When Cu₅Sn₄ in Imm2, #44 is calculated with r2SCAN, the formation energy per atom is 0.0 eV per atom. We ran r²SCAN+rVV10 on Mg₂CdO₃ in C2/m, #12 and found that its formation energy per atom is -2.4 eV per atom. We ran r²SCAN+rVV10 on ZnGa₆SnAs₈ in F-43m, #216 and found that its formation energy per atom is -0.4 eV per atom. We ran r²SCAN+rVV10 on ordered Mg₀.₂₅Cd₀.₇₅Te₀.₂₅S₀.₇₅ in P3m1, #156 and found that its formation energy per atom is -0.9 eV per atom.